First-principles data

| Compound | Symmetry | Case | Functional | Remark | Result |
|---|---|---|---|---|---|
| Cd1 Fe9 Zn2 | Cmmm | - | rev-vdW-DF2 | doubtful | density of states within about 0.4 eV of the Fermi level 1.064 states/eV per atom; spin polarisation near the Fermi level -1.27 %; largest spin moment on one atom 1.751 μB |
| V2 W1 | I4_1/amd | - | HSE06 hybrid DFT | - | density of states within about 0.4 eV of the Fermi level 0.406 states/eV per atom |
| N1 Ta1 Zr1 | P4/nmm | - | HSE06 hybrid DFT | - | density of states within about 0.4 eV of the Fermi level 0.332 states/eV per atom |
| Ag3 Au1 Ca4 Sb4 | Imm2 | - | mBEEF | - | density of states within about 0.4 eV of the Fermi level 0.114 states/eV per atom |
| Ge7 Si1 Sn4 | P3m1 | -3% (0001) biaxial strain | r2SCAN meta-GGA | - | density of states within about 0.4 eV of the Fermi level 0.168 states/eV per atom; mean in-plane stress, positive in tension -4.347 GPa |
| Zn1 Zr2 | C2/m | with the lattice vectors of Zr2Au | r2SCAN meta-GGA | - | density of states within about 0.4 eV of the Fermi level 0.838 states/eV per atom; highest zone-centre vibration of the computed cell 205.2 cm⁻¹ |
| TiCrSe2 | P-31m | - | DFT-LDA | - | density of states within about 0.4 eV of the Fermi level 0.840 states/eV per atom; spin polarisation near the Fermi level 7.21 %; largest spin moment on one atom 1.985 μB |
| Pd1 Pt2 Sn1 | Pmmm | with the lattice vectors of Pt2PdAl | r2SCAN meta-GGA | - | density of states within about 0.4 eV of the Fermi level 0.265 states/eV per atom |
| Cu1 In2 Ti2 Zr1 | I4/mmm | - | DFT (PBEsol) | - | density of states within about 0.4 eV of the Fermi level 0.944 states/eV per atom |
| Hf1 Mn1 Sb2 | P-3m1 | - | DFT-LDA | - | density of states within about 0.4 eV of the Fermi level 0.677 states/eV per atom; spin polarisation near the Fermi level -9.39 %; largest spin moment on one atom 3.422 μB |
| Pt3Ga | R-3m | - | AM05 | - | density of states within about 0.4 eV of the Fermi level 0.575 states/eV per atom |
| Ru1 Ta2 W2 | P-1 | - | DFT (PBEsol) | - | density of states within about 0.4 eV of the Fermi level 0.727 states/eV per atom |
| Cu2 Ni1 | P-3m1 | - | r2SCAN meta-GGA | - | density of states within about 0.4 eV of the Fermi level 0.608 states/eV per atom |
| Sc1 Se2 Y1 | Cm | - | BEEF-vdW | - | density of states within about 0.4 eV of the Fermi level 0.524 states/eV per atom |
| As1 Nb1 P5 Ta2 V3 | Cm | - | r2SCAN meta-GGA | - | density of states within about 0.4 eV of the Fermi level 0.328 states/eV per atom; energy of mixing from Ta2Nb4AsP5 and Ta2V4AsP5 in the Cm structure 4.571 meV/atom |
| W4Si3Ge5 | Imm2 | at 15 GPa | HSE06 hybrid DFT | - | density of states within about 0.4 eV of the Fermi level 0.092 states/eV per atom |
| AlNb2W3 | P2/m | - | DFT-LDA | - | density of states within about 0.4 eV of the Fermi level 0.715 states/eV per atom |
| SiSe2F5 | C2/m | - | MS-B86bl | - | density of states within about 0.4 eV of the Fermi level 0.129 states/eV per atom |
| Al2 Mn1 Ti1 | P4/mmm | - | r2SCAN meta-GGA | - | density of states within about 0.4 eV of the Fermi level 0.678 states/eV per atom; spin polarisation near the Fermi level -23.38 %; largest spin moment on one atom 3.224 μB |
| Ag4 Sc1 Ti1 | P4/mmm | - | r2SCAN meta-GGA | - | density of states within about 0.4 eV of the Fermi level 0.413 states/eV per atom; spin polarisation near the Fermi level 13.58 %; largest spin moment on one atom 0.772 μB |
| Al2SnGeSe3S | Cm | - | LAK | doubtful: it relaxed to a cell whose proportions differ from the given one's by over 8% | density of states within about 0.4 eV of the Fermi level 0.231 states/eV per atom |
| Ir3 Mn1 | P2/m | - | r2SCAN meta-GGA | - | density of states within about 0.4 eV of the Fermi level 0.879 states/eV per atom; highest zone-centre vibration of the computed cell 244.9 cm⁻¹; largest spin moment on one atom 3.740 μB |
| Ag2 Be1 Ge1 Te4 | I-42m | - | DFT-LDA | - | density of states within about 0.4 eV of the Fermi level 0.354 states/eV per atom |
| TaTiSi | I4/mmm | - | HSE06 hybrid DFT | - | density of states within about 0.4 eV of the Fermi level 0.433 states/eV per atom |
| B2 Hf1 Ni2 | Fmmm | - | r2SCAN meta-GGA | - | density of states within about 0.4 eV of the Fermi level 0.507 states/eV per atom |
| Au9 Nb2 Ti1 | P-3m1 | - | TM | doubtful: a missing or small moment may come from starting with too little spin, or none | density of states within about 0.4 eV of the Fermi level 1.693 states/eV per atom; largest spin moment on one atom 0.002 μB |
| Rh9 Ta2 Zr1 | P-3m1 | -2% axial strain in the [11-20] direction | HSE06 hybrid DFT | - | density of states within about 0.4 eV of the Fermi level 0.405 states/eV per atom; energy relative to the unstrained cell 8.208 meV/atom; uniaxial stress, positive in tension -9.353 GPa |
| AgCu2AsTe4 | Pmn21 | - | MGGAC | - | density of states within about 0.4 eV of the Fermi level 0.253 states/eV per atom |
| Al1 B7 N4 P4 | P3m1 | - | r2SCAN+rVV10 | - | density of states within about 0.4 eV of the Fermi level 0.024 states/eV per atom |
| SrCaPt2Ge2Si4 | Amm2 | - | optB88-vdW | - | density of states within about 0.4 eV of the Fermi level 0.315 states/eV per atom |
| Nb4 Rh4 Sb1 Sn3 | P-43m | +0.5% (111) biaxial strain | DFT (PBEsol) | - | density of states within about 0.4 eV of the Fermi level 0.862 states/eV per atom; energy relative to the unstrained cell 0.786 meV/atom; mean in-plane stress, positive in tension 1.291 GPa |
| Fe1 In1 Rh2 | R-3m | +2% (0001) biaxial strain | mBEEF | not the ground state | density of states within about 0.4 eV of the Fermi level 0.659 states/eV per atom; largest spin moment on one atom 3.510 μB |